Al4 Ba2 Ga3 Si1 [P-4m2]
functional: PBEsol
remark: doubtful
DOS near EF (about ±0.4 eV): 0.241 states/eV per atom

Ge1 Ir1 Ti1 [P-62m]
functional: vdW-DF-cx
DOS near EF (about ±0.4 eV): 0.711 states/eV per atom

Ni3 Ru1 Si4 [R3], Ni(Ru)⁰, 32-site supercell
functional: r2SCAN
DOS near EF (about ±0.4 eV): 0.281 states/eV per atom

Mn3 Ti1 [P3m1], V(Mn)⁰ (site 1 of 5), 36-site supercell
functional: PBEsol
DOS near EF (about ±0.4 eV): 1.250 states/eV per atom
spin polarisation of the electronic states near the Fermi level: 0.47 %
M_tot per cell: 5.847 μ_B
largest on-site spin moment: 2.787 μ_B

Mo1 N2 W2 Zr1 [P4mm], B(N) (next to 1 Mo and 5 W), 12.5% B doping
functional: r²SCAN+SOC
DOS near EF (about ±0.4 eV): 0.591 states/eV per atom

Al1 Cr1 Cu1 [P4/nmm], Cd(Al), 1 out of 8
functional: BEEF-vdW
DOS near EF (about ±0.4 eV): 0.496 states/eV per atom

K3 Mn2 O8 [R-3m]
functional: r2SCAN
DOS near EF (about ±0.4 eV): 0.373 states/eV per atom
spin polarisation of the electronic states near the Fermi level: 96.02 %
largest on-site spin moment: 0.455 μ_B

Sr2Pd4Ge3Si [P-4m2], Au substituting for Pd (site 3 of 3), 1 in 16
functional: vdW-DF2
DOS near EF (about ±0.4 eV): 0.497 states/eV per atom

C3 Ge4 Si5 [P3m1]
functional: GFN1-xTB (tight binding)
DOS near EF (about ±0.4 eV): 0.132 states/eV per atom

Al5 W1 [P6_322], Re(W), 12.5% Re doping
functional: PBEsol
DOS near EF (about ±0.4 eV): 0.204 states/eV per atom

Hf3 S5 Te3 Zr1 [P3m1]
functional: OFR2
DOS near EF (about ±0.4 eV): 0.225 states/eV per atom

Al2 La1 Pd2 [P4/nmm], La(Al)⁰ (4-fold site), 30-site supercell
functional: PBEsol
DOS near EF (about ±0.4 eV): 0.697 states/eV per atom